First-principles data

r²SCAN+D3(BJ) run on ordered AuPTe0.5Se1.5 in P1 finished: mass density = 6.928 g/cm3, mean NN distance = 2.262 Å, a-axis lattice constant = 5.816 Å, b lattice parameter = 5.819 Å, lattice constant c = 6.359 Å, mean distance between the Te site and its first-shell neighbors = 2.534 Å
HSE06 hybrid DFT run on BaAg2SiSe2S2 in Fmm2 finished: mass density = 5.031 g/cm3, mean NN distance = 2.449 Å, a-axis lattice constant = 9.696 Å, b lattice parameter = 9.941 Å, lattice constant c = 8.262 Å, mean nearest-neighbour (NN) separation for selenium = 2.279 Å
r2SCAN meta-GGA run on LuZrTaO6 in P4_2nm finished: mass density = 7.847 g/cm3, mean NN distance = 2.027 Å, a-axis lattice constant = 4.869 Å, lattice constant c = 9.696 Å, average distance from the Lu site to its 6 nearest neighbors = 2.208 Å
GGA-PBEsol run on Co5Ir in C2/m finished: mass density = 12.10 g/cm3, mean NN distance = 2.456 Å, a-axis lattice constant = 10.77 Å, b lattice parameter = 2.532 Å, lattice constant c = 5.037 Å, β (conventional cell) = 103.4 °
r2SCAN meta-GGA run on Rb4Pd2Se3S in Cm finished: mass density = 4.745 g/cm3, mean NN distance = 2.851 Å, a-axis lattice constant = 8.480 Å, b lattice parameter = 10.08 Å, lattice constant c = 7.535 Å, β (conventional cell) = 116.4 °
r2SCAN meta-GGA run on Li2SrSnTe3Se in Cm finished: mass density = 4.590 g/cm3, mean NN distance = 2.721 Å, a-axis lattice constant = 8.864 Å, b lattice parameter = 10.65 Å, lattice constant c = 6.771 Å, β (conventional cell) = 129.5 °
r2SCAN meta-GGA run on ordered Cd0.5Hg0.5S0.5Te0.5 in Pm finished: mass density = 6.476 g/cm3, mean NN distance = 2.640 Å, a-axis lattice constant = 6.195 Å, b lattice parameter = 4.426 Å, lattice constant c = 8.840 Å, β (conventional cell) = 90.15 °
r2SCAN meta-GGA run on BaCaCuAl in R3m finished: mass density = 3.300 g/cm3, mean NN distance = 2.911 Å, a-axis lattice constant = 4.412 Å, lattice constant c = 23.99 Å, average distance from the Al site to its 3 nearest neighbors = 2.548 Å
r²SCAN+rVV10 run on PdSnSeS2 in C2/m finished: mass density = 5.013 g/cm3, mean NN distance = 2.397 Å, a-axis lattice constant = 14.87 Å, b lattice parameter = 3.644 Å, lattice constant c = 9.530 Å, β (conventional cell) = 109.1 °
r2SCAN meta-GGA run on LaIrSb in P63/mmc finished: mass density = 9.982 g/cm3, mean NN distance = 2.859 Å, a-axis lattice constant = 4.511 Å, lattice constant c = 8.552 Å, average distance from the Ir site to its 3 nearest neighbors = 2.604 Å
GGA-PBEsol run on BaYAgSTe2 in Cmcm finished: mass density = 6.151 g/cm3, mean NN distance = 2.766 Å, a-axis lattice constant = 4.335 Å, b lattice parameter = 14.59 Å, lattice constant c = 10.61 Å, mean Te–neighbor distance (3 nearest neighbors) = 2.963 Å
r2SCAN meta-GGA run on stannic oxide in I-4 finished: mass density = 3.575 g/cm3, mean NN distance = 1.939 Å, a-axis lattice constant = 9.848 Å, lattice constant c = 5.774 Å, average distance from the Sn site to its 4 nearest neighbors = 1.941 Å; vs expt.: SnO2 (phase not stated): density = 6950 kg/m³ (tetragonal)